transition-state theory on r2SCAN+rVV10 predicts that the etch step (*O)2SiF2 + HF(g) + MeOH(g) → (*O)SiF3 + *OH + CH3OH(g) (HF breaking the Si-O back bond, with MeOH as the proton's relay) on α-quartz SiO2(0001) surface with 9.7 geminal OH groups per nm² (A_cell = 1.44 nm²) (remark: this method missed its lab check on barriers; a higher saddle may lie on the way; a lower path may exist) has a log10 of the rate constant of crossing the barrier in s⁻¹ (from the adsorbed state, 25 °C) of -15.0, a log10 of the rate constant of crossing the barrier in s⁻¹ (from the adsorbed state, 250 °C) of -3.7 and a log10 of the rate constant of crossing the barrier in s⁻¹ (from the adsorbed state, 600 °C) of 2.3.